DFT results

| compound | case | functional | remark | result |
|---|---|---|---|---|
| (Y, V)-codoped t-HfO2 (P42/nmc) with dopants on 9.38% and 9.38% of cation sites, respectively | relaxed lattice parameters and positions (zero stress), one Hf26Y3V3O64 SQS, no configurational averaging | r2SCAN+rVV10 | the tetragonal cell is distorted, and is tetragonal only on average | density 9.457 g/cc |
| antiferrodistortive SrTiO3 | Os_Ti center, net magnetization 0 μB (q = +4), 1 μB (q = +3) | HISS | an unsure charge correction; depends on the cell's size; may include a distortion of the host itself; such barriers missed their lab check, and real ones can be far lower | Marcus barrier for electron capture in charge state +4 1.69 eV; classical h⁺ capture barrier (CCD curve crossing, q_initial = +3) 0.00 eV; Marcus hole-capture barrier, q = +3 0.00 eV |
| EtSH adsorbed on fluorinated anatase TiO2(001), with 4.7 terminal F per nm² | adsorbed without dissociation, 0.78/nm² | ωB97M-V//r2SCAN+rVV10 | not checked against measurements; the real surface's reconstruction is left out | E_slab+ads − E_slab − E_ads,free -0.89 eV |
| the gas-phase dissociative ionization e⁻ + Te(OH)(OtBu) → Te(OtBu)⁺ + OH + 2 e⁻ | - | PBE0-D3(BJ)//ωB97X-D3(BJ) | not checked against measurements | reaction threshold energy from thermochemistry at 0 K 10.64 eV |